compound; symmetry; case; theory; computed minimum vertical band gap [eV]
ordered Ge0.625Si0.375; P3m1, #156; +1% [11-20] uniaxial strain, lateral dimensions fixed; LDA; 0.184